Calculated properties

DFT-PBEsol gives CNVW [R3m, rhombohedral] (+2% uniaxial strain parallel to [0001]) an electronic density of states near the Fermi level (within about 0.2 eV) of 0.429 states/eV per atom, a mean Fermi velocity ⟨vF⟩ of 4.628 10⁵ m/s, an E_strain of 3.842 meV per atom and a uniaxial stress (+ tensile, − compressive) of 6.609 GPa.
PBE+D4 predicts that Ga2NP [P-6m2] (remark: doubtful) has an electronic density of states near the Fermi level (within about 0.2 eV) of 0.070 states/eV per atom.
PBE+D3(BJ) gives AsHg6P [P-6m2, hexagonal] an electronic density of states near the Fermi level (within about 0.2 eV) of 0.441 states/eV per atom.
DFT (LDA) gives Ag3Au3Sn2 [Pmm2, orthorhombic] (-1.6% uniaxial strain parallel to [010]) (remark: doubtful) an electronic density of states near the Fermi level (within about 0.2 eV) of 0.310 states/eV per atom.
DFT-r2SCAN gives Cu2P2Zr [P-3m1, trigonal] (-1.2% uniaxial strain parallel to [0001]) an electronic density of states near the Fermi level (within about 0.2 eV) of 0.112 states/eV per atom.
DFT-PBEsol predicts that MnNbP2 [P-3m1, trigonal] has an electronic density of states near the Fermi level (within about 0.2 eV) of 0.575 states/eV per atom, a mean Fermi velocity ⟨vF⟩ of 3.130 10⁵ m/s, a spin polarization near EF of -12.03 % and a largest single-site spin moment (m_max) of 2.115 μB.
PBE+D3(BJ) gives AgNa2Sn [P6_3/mmc, hexagonal] an electronic density of states near the Fermi level (within about 0.2 eV) of 0.531 states/eV per atom.
DFT-PBEsol predicts that zirconium thallium carbide MAX phase (+3% biaxial strain in (11-20), no Poisson relaxation) has an electronic density of states near the Fermi level (within about 0.2 eV) of 0.294 states/eV per atom and a mean in-plane stress (negative in compression) of 8.016 GPa.